Simulation summary

According to r2SCAN, CrMo3V6 in P2_1/m has a site moments (Cr) of -1.62 μB.
According to r2SCAN+rVV10, EuSnP in P4/nmm has a site moments (Eu) of 6.67 μB and a site moments (P) of -0.09 μB.
At the r2SCAN level, FeMnY2Ge2C in Cm shows a site moments (Mn) of 2.56 μB, a site moments (Fe) of -1.86 μB and a site moments (C) of -0.06 μB.
At the r2SCAN+U level, MoTaO5 in C2/c shows a site moments (Mo) of 0.54 μB.